compound; space group; system; method; remark; result; experimental value
Ca2CdBi2; Cmc21; -; r²SCAN+rVV10; -; "density 6.60 g/cm³; energy above the lowest-energy combination of other phases -8 meV/atom; E_coh 2.98 eV per atom"; -
As3GeLi5; C2/c, monoclinic; -; r²SCAN+rVV10; -; net magnetization 0.00 μ_B/atom; -
Ir3Si2; Pnma; (122) surface; r2SCAN meta-GGA; perhaps lowered by a distortion; γ_surf 1.80 J/m²; -
FeMnSi2(010) slab; P2_1, monoclinic; -; PET-MAD; -; E_ads(NH3, molecular) (MLIP energies and geometries) -1.41 eV; -
Au5InSr; I-4m2, tetragonal; -; r²SCAN+rVV10; -; "density 13.83 g/cm³; energy above the lowest-energy combination of other phases -19 meV/atom; E_coh 3.85 eV per atom; DOS at EF 0.26 per eV per atom"; -
wolframite-type InNbO4; -; -; an optimally tuned hybrid with spin-orbit coupling; -; calculated Eg 5.23 eV; -
SrBPO5; P3121; -; r2SCAN meta-GGA; -; "density 3.75 g/cm³; energy above the lowest-energy combination of other phases -25 meV/atom; E_coh 6.08 eV per atom"; density 3.699 g/cm³ (trigonal, X-ray density)
ilmenite BiNaO3; R-3, rhombohedral; -; r²SCAN+rVV10; -; "modulus of elasticity in shear 33 GPa; modulus of elasticity in tension 87 GPa"; -
C2HfMo; R3m, rhombohedral; -; r2SCAN meta-GGA; -; E_form -0.53 eV per atom; -
CuPt2(102) slab; Pnma, orthorhombic; -; r2SCAN meta-GGA; on (102), nearest to Pt; "activation barrier Ea for H2S(ads) dissociation calculated with the r2SCAN functional 0.13 eV; r²SCAN transition state energy for dissociative chemisorption of H2S -0.784 eV"; -
Al2MnO4 spinel; Fd-3m, cubic; neutral vacancy on the oxygen sublattice, in the oxygen-rich limit; r2SCAN meta-GGA; -; ΔEf 6.45 eV; -
HgSe2Zn; I-42d, tetragonal; -; r2SCAN meta-GGA; -; E_form -0.55 eV per atom; -